formula	symmetry	theory	remark	net magnetic moment μ [μ_B/atom]
In2W3O12	Pbcn	r2SCAN meta-GGA	-	0.00
Na2AuP	C2/c	HSE06 hybrid DFT	-	0.00
ordered Mg0.2Cd0.8S	I-4	r²SCAN+rVV10	-	0.00
Fe2MnGa	Fm-3m	OFR2	-	0.00
GaSeCl	Pnnm	r2SCAN meta-GGA	-	0.00
MnPt3O8	P2/m	HSE06 hybrid DFT	the magnetic order is undecided	0.00
Ta6AlSn	Pm-3	DFT (PBEsol)	-	0.00
CuGa3As2Se2	P-4m2	r2SCAN meta-GGA	-	0.00
La3Pd4	R-3	r2SCAN meta-GGA	-	0.00
Th3Pd5-type Er3Si5	-	r²SCAN+rVV10	4f moments left out	0.00
Al2VO5	Cmcm	r²SCAN+U	the magnetic order is undecided	0.12
FeTaN2	P63/mmc	r2SCAN meta-GGA	-	0.00
Ba3Ru2O10	P-1	r2SCAN meta-GGA	-	0.00
GaIrSe3	P-3m1	r²SCAN+rVV10	-	0.00
Y2NiBe2Si	Pmm2	r2SCAN meta-GGA	-	0.00
Li2Ti2NbPd2AuCdAl2	Imm2	B3LYP	-	0.00
Cs3CoO4	P213	r²SCAN+U	-	0.00
BaPbV2O7	P21/c	r²SCAN+rVV10	-	0.00
CuAl5	Cmcm	r²SCAN+rVV10	-	0.00
Zr6NbS8	P-6m2	r2SCAN meta-GGA	-	0.00
Li2HfNbIrPtGa2	R3m	r2SCAN meta-GGA	-	0.00
rock-salt ScAs	Fm-3m	revTPSS	-	0.00
Mg2AsI6F	P-1	HSE06 hybrid DFT	-	0.00
NaCaTmS3	C2/m	r²SCAN+rVV10	4f moments left out	0.00
K4CuIn5Se10	Cc	r²SCAN+rVV10	-	0.00
BeTa4Se8	F-43m	r²SCAN+rVV10	-	0.00
CuSeS	P213	r2SCAN meta-GGA	-	0.00
NaMgAlAs2	P2/m	r2SCAN meta-GGA	-	0.00
Mg3Zr9C2N10	P-3m1	r2SCAN meta-GGA	-	0.00
Hf8S	P-62m	DFT (PBEsol)	-	0.00
CaTiGe2Se6	R3	r2SCAN meta-GGA	-	0.00
Ni5SiTe2	I4/mmm	r²SCAN+rVV10	-	0.00